Simulation summary

crystal  symmetry  case  functional  remark  result
Fe6Ge2P  P-62m  (10-10) surface, 21.8 Å film  HSE06  -  WF 4.51 eV
YHf5N6  C2/m  neutral N self-interstitial (N_i), 36-atom supercell, elemental reference states  r2SCAN+SOC  doubtful: it includes the strain energy of another functional's geometry  E_f 2.08 eV
CoNiCu6(11-20)  R3m  d_slab = 3.7 Å  r2SCAN  -  WF 4.36 eV
Y6As5Bi  C2/m  -  PBEsol  -  bulk modulus K 78 GPa
Sc4RhPd2Ga  R-3m  substitutional In impurity at the Ga site (InGa), 1-in-4 replacement  r2SCAN  -  substitutional energy 0.46 eV
Cs2BrClF2  I4mm  neutral F vacancy (next to 1 Cl and 5 Cs), 30-atom cell  PBEsol  -  total spin magnetic moment of the cell 1 Bohr magnetons; maximum local spin moment 0.515 Bohr magnetons
PdSe2  Pa-3  V substituting for Pd, 1 in 8  r2SCAN  -  DOS within ~0.4 eV of EF 0.608 states/eV per atom
K3NbSe2Te2  Fmm2  (110) surface, 16.2 Å film  HSE06  -  electron affinity χ 3.48 eV
Co3CuNi4  P2/m  -  SevenNet-l3i5 (machine-learned potential)  -  volume 10.9 Å3/atom
Si2CGe(010)  Cm  d_slab = 8.3 Å  r2SCAN  -  E_vac − E_VBM 4.80 eV
RbICl  P-1  (100) surface, 13.7 Å film  HSE06  -  calculated direct gap Eg,dir 2.958 eV
TeSe5  C2  neutral Te-site vacancy (VTe), 36-site supercell, μ_Te at the Te-rich limit  PBEsol  -  E_f 1.26 eV
Mn3Zn2Ga2  C2/m  -  PBEsol  -  minimum interatomic distance 2.522 Å
zirconium tungstate  C2/m  -  HSEsol  -  optical transition energy (median) 8.256 eV
TiHfTaSe6  Cm  two-dimensional structure, 1-layer-thick film  rVV10  -  WF 5.13 eV
GaAl2Sb3(010)  Cc  d_slab = 6.5 Å  PBEsol  -  surface energy per unit area 0.61 J m-2